Calculated properties

Within r2SCAN+rVV10, monoclinic P21/c Hf₀.₅Zr₀.₅O₂ with 3.12% cation-site Ca doping and 1.56% of O sites vacant for charge compensation (-3% biaxial strain relative to the polar phase's (001) plane, lowest-energy orientation for this phase, one Zr₁₆Hf₁₅CaO₆₃ SQS cell) is found to have an effective number of nearest neighbors of O of 3.3 and a mean bond length around O of 2.106 Å.
Within r2SCAN+rVV10, polar orthorhombic (Pca21) Hf0.5Zr0.5O2 with Ce on 6.25% of the cation sites (clamped to the polar phase's (001) plane at -3% biaxial strain, in its own lowest orientation, one quasi-random Hf15Zr15Ce2O64 cell) is found to have an effective number of nearest neighbors of O of 3.4 and a mean bond length around O of 2.136 Å.
wurtzite ZnO with Li on 4.17% of the cation sites and Ga on 4.17% of the cation sites (stress-free, one quasi-random Zn44Li2Ga2O48 cell) was studied in r2SCAN+rVV10, where its effective number of nearest neighbors of O equals 4.0 and its mean bond length around O equals 1.960 Å.
the polar Pca2₁ phase of Hf₀.₅Zr₀.₅O₂ with 18.8 cat.% Tm and compensating vacancies on 4.69% of O sites (no applied stress, one SQS realization with cell contents Hf₁₃Zr₁₃Tm₆O₆₁) was studied in r2SCAN+rVV10 (remark: the polar phase is strongly distorted), where its effective number of nearest neighbors of O equals 3.4 and its mean bond length around O equals 2.151 Å.